DFT results

Calculations on YB3C in P4/mbm with r²SCAN yield a net magnetization of 0.00 Bohr magnetons per atom.